First-principles data

We ran r2SCAN meta-GGA on an O atom (neighbours Ga at 1.88 Å (which has 3 O), Zn at 1.93 Å (4 O), In at 2.14 Å (6 O); 2.49 Å from the defect) at an O vacancy holding one H (charge -1; as H on metal; the missing O was bonded to 2 In and 2 Ga; nearest metals Ga at 1.6 Å, In at 2.1 Å, Ga at 2.2 Å, In at 2.8 Å and Zn at 3.4 Å) in amorphous In-Ga-Zn oxide (In:Ga:Zn = 3:2:1) (remark: not checked against measurements; a learned potential made the glass; it may ionize in a larger cell; metals trap two of the electrons, and in HSE06 such forms are almost never as stable as charge +1; without the cell's charged background, about 0.2 eV higher per unit of positive charge; with the core hole its sign may differ) and found that its O 1s binding energy shift in the initial-state approximation, relative to the O mean in the pristine film is -0.47 eV and its initial-state chemical shift of the O 1s XPS binding energy from the same atom's defect-free value is -0.42 eV. When an O atom (neighbours Ga at 1.85 Å (which has 4 O), Zn at 1.91 Å (4 O), Zn at 2.04 Å (4 O), Zn at 2.09 Å (4 O)) in amorphous Ga-Zn oxide (Ga:Zn = 1:5) (defect-free, quenched sample 5) is calculated with LAK ΔSCF on r²SCAN geometries (remark: not checked against measurements; a learned potential made the glass), the O 1s core-level shift (CLS) from the mean O binding energy in the pristine film is 0.41 eV.